Task: estimate the DFT-r2SCAN result for hafnium(IV) carbide [Fm-3m] (under uniaxial tension along [110], all other stress components relaxed) (remark: past the first instability in r2SCAN).
Answer: distance between the Hf-C neighbours that the load stretches most (at 32.5% tensile strain) 2.689 Å and distance between the Hf-C neighbours that the load stretches most (at 35% tensile strain) 2.715 Å